DFT results

When WSi2 (I4/mmm) is measured, the linear thermal expansion coefficient is 7.5 10⁻⁶/K (tetragonal, single crystal, in the basal plane, 293 to 1073 K) and the linear thermal expansion coefficient is 11.3 10⁻⁶/K (along c). r²SCAN gives tetragonal tungsten disilicide a thermal expansion coefficient along the a axis at 300 K of 6.0 ppm/K, a linear thermal expansion coefficient α_b at 300 K of 6.0 ppm/K and an axial thermal expansivity α_c at 300 K of 7.1 ppm/K.